Simulation summary

Formula & Symmetry & Case & Functional & Remark & Result \\
\hline
reaction SiH$_4$* + Cl* → SiH$_3$* + HCl* on Si-terminated CoSi$_2$(111) precovered with 9.9 Cl per nm² & - & cell cross-section 1.12 nm^2 & RPBE//rev-vdW-DF2 & not checked against measurements; the surface itself rearranges; the layer rearranges into a lower form than its reference; an adsorbed state may be short-lived; the layer has a lower arrangement that the search missed; may include a further rebuilding of the surface & reaction energy for separately adsorbed reactants and products 0.93 eV \\
BN & F-43m & interstitial H next to interstitial H, charge +1, spin 1/2, about C3v symmetry & HSE & this charge is never the stable one & total spin population on the B atoms 0.25 electrons; total spin population on the H atoms 0.35 electrons; total spin population on the N atoms 0.40 electrons \\
SnSSe/ZrS$_2$ heterobilayer (top/bottom) in AbC/AcB stacking, upper layer Se-Sn-S bottom to top & - & stacking order: bottom → top, anions: uppercase, in-plane lattices: strained to match & rev-vdW-DF2 with spin-orbit coupling & not checked against measurements & valence-band maximum (VBM) at Γ vs. vacuum above the slab -6.215 eV; layer-projected weight of the valence band maximum (VBM) on layer 1 from the bottom 1 %; layer-projected weight of the valence band maximum (VBM) on layer 2 from the bottom 99 %; conduction band edge at M with respect to the vacuum level above the slab -5.680 eV; share of the CBM partial charge density in layer 1 from the bottom 98 %; share of the CBM partial charge density in layer 2 from the bottom 2 % \\
heavily O-doped GaAlAs$_2$ (P-4m2) with 3.12% substitution on the As sublattice (6.8×10²⁰ cm⁻³) & - & ordered alloy, periodic neutral dopants, undoped r2SCAN lattice, site symmetry m, no SOC & LAK on r2SCAN geometries & not checked against measurements; another form is close in energy, and other methods may prefer it & E$_c$(Γ) − E$_{CBM}$ in the undoped host 0.143 eV; energy of the conduction valley at 0.94 along Γ→M above the CBM, undoped host 0.248 eV; Δ(E$_{valley}$ − E$_{CBM}$) on doping for the conduction valley at fraction 0.94 from Γ toward M 0.030 eV \\